rock salt YS
functional: DFT-PBE
average DOS within approximately ±0.2 eV of the Fermi level: 0.465 states/eV per atom
average Fermi velocity: 8.568 10⁵ m/s

rhombohedral PdSn (R-3m)
functional: DFT-PBEsol
heat of formation: -0.4 eV/atom